First-principles data

Within r2SCAN+D3(BJ), Zr3S3SeTe2 in P31m is found to have a formation enthalpy of -1.55 eV atom⁻¹. Within rSCAN, ScV2N2 in Immm (remark: doubtful: it includes the strain energy of another functional's geometry) is found to have a formation enthalpy of -1.43 eV atom⁻¹. Within LAK, Cu2AgC3N3S3 in Cm (remark: doubtful: it includes the strain energy of another functional's geometry) is found to have a formation enthalpy of 0.03 eV atom⁻¹. Li2Ca4PNSe2 in I4/mmm was studied in SCAN+rVV10, where its formation enthalpy equals -1.37 eV atom⁻¹.